compound  case  method  remark  Al 2p3/2 core-level shift with respect to the substrate line [eV]
a-Al2O3 (7.2 OH/nm²)  surface Al atom (bonded to 5 O, and to O of the adsorbate; 1.9 Å below the adsorbate-free surface's top heavy atom) beside intact adsorbed SiMe3(OMe), 0.90 nm⁻² coverage  PBEsol ΔSCF on r²SCAN+rVV10 geometries  its lab check passed, but had no case like this; one small patch, and a learned potential made the glass; the surface is metastable, as it has a lower form  0.70